{"formula": "rock-salt lanthanum phosphide", "xc": "DFT-PBEsol", "remark": "doubtful", "D(E) averaged from about 0.2 eV below to about 0.2 eV above EF [states/eV per atom]": 0.102}
{"formula": "Br₂CsIPb", "sg": "P4/mmm", "case": "under uniaxial strain of +0.8% in the [110] direction", "xc": "DFT-PBEsol", "cell volume per atom [Å³/atom]": 43.6}